compound & space group & case & functional & result \\
\hline
HfPtNiGa & F-43m & - & SOGGA & electronic density of states near the Fermi level (within about 0.2 eV) 0.612 states/eV per atom; average electron speed at the Fermi level 4.286 10⁵ m/s \\
monoclinic NNbV2 & C2/m & - & DFT (PBEsol) & electronic density of states near the Fermi level (within about 0.2 eV) 0.649 states/eV per atom; average electron speed at the Fermi level 3.132 10⁵ m/s; modulus of rigidity (Hill average) 106.2 GPa; isotropic Young's modulus in the Voigt–Reuss–Hill (VRH) scheme 277.2 GPa; directionally averaged bare plasma frequency 4.096 eV; direction-averaged resistivity scaling figure of merit (ρ0λ) 11.49 10⁻¹⁶ Ω m² \\
Ag2CuAl & Pmmm & - & AM05 & electronic density of states near the Fermi level (within about 0.2 eV) 0.276 states/eV per atom; average electron speed at the Fermi level 11.09 10⁵ m/s \\
CY2 electride & R-3m & - & r2SCAN+D3(BJ)-ATM & electronic density of states near the Fermi level (within about 0.2 eV) 0.767 states/eV per atom; average electron speed at the Fermi level 2.299 10⁵ m/s \\
TiRuPdGa & I-4m2 & - & DFT-LDA & electronic density of states near the Fermi level (within about 0.2 eV) 0.326 states/eV per atom; average electron speed at the Fermi level 5.411 10⁵ m/s \\
trigonal Mo3Ta4W2 & P-3m1 & - & WC & electronic density of states near the Fermi level (within about 0.2 eV) 0.587 states/eV per atom \\
rhombohedral N2SrTa & R-3m & - & BEEF-vdW & electronic density of states near the Fermi level (within about 0.2 eV) 0.371 states/eV per atom; average electron speed at the Fermi level 5.352 10⁵ m/s \\
trigonal Au2Hg2MgY & P-3m1 & on the lattice of MgYAu2Zn2 & r2SCAN meta-GGA & electronic density of states near the Fermi level (within about 0.2 eV) 0.384 states/eV per atom \\
tetragonal Nb2Rh & I4/mcm & - & DFT (PBEsol) & electronic density of states near the Fermi level (within about 0.2 eV) 0.806 states/eV per atom; modulus of rigidity (Hill average) 66.85 GPa; isotropic Young's modulus in the Voigt–Reuss–Hill (VRH) scheme 182.0 GPa; C11 315.6 GPa; C12 180.5 GPa; C13 151.3 GPa \\
PdAgZnIn & F-43m & - & PBEsol+SOC & electronic density of states near the Fermi level (within about 0.2 eV) 0.286 states/eV per atom; average electron speed at the Fermi level 12.23 10⁵ m/s \\
trigonal Cu3Y2Zr & P-3m1 & - & N12 & electronic density of states near the Fermi level (within about 0.2 eV) 1.163 states/eV per atom \\
tetragonal CuPd2Zn & P4mm & - & DFT-LDA & electronic density of states near the Fermi level (within about 0.2 eV) 0.345 states/eV per atom; average electron speed at the Fermi level 7.052 10⁵ m/s \\